Computed values

rhombohedral BeHgS2 [#160] (uniaxial ε_[0001] = +3.6%, ε_⊥ = 0) was studied in PBEsol, where its m_e* equals 0.10 m₀.

TaRuNiAl [P4mm] was studied in MACE-MPA-0 (machine-learned potential) (remark: doubtful: it relaxed to a cell whose proportions differ from the given one's by over 8%; without LO-TO splitting), where its highest optical phonon frequency at Γ equals 332 cm^-1.

Within PBEsol, zinc blende aluminium arsenide [#216] (+4.5% [001] uniaxial strain) is found to have a polycrystalline longitudinal sound velocity of 5.713 km s⁻¹, a transverse wave speed c_T in a polycrystalline solid of 3.262 km s⁻¹ and an elastic Debye temperature θ_D of 378.0 K. When unstrained AlAs (F-43m) is measured, the longitudinal speed of sound is 5.7 km/s (approximate, derived from GaAs/AlAs superlattice line frequencies with elastic model, along growth axis, Raman folded acoustic phonons). When unstrained AlAs (cubic, F-43m) is measured, the Debye temperature is 417 K (300 K).

Within PBEsol, hexagonal close-packed zirconium is found to have a DOS within ~0.2 eV of E_F of 1.028 states/eV per atom, a Fermi velocity averaged over the Fermi surface of 3.238 10⁵ m/s, an unscreened plasma energy averaged over polarisation directions of 4.175 eV, an in-plane Drude plasma frequency of 3.982 eV, a ħω_p,c of 4.536 eV and a bulk resistivity × MFP, directional mean of 12.40 10⁻¹⁶ Ω m².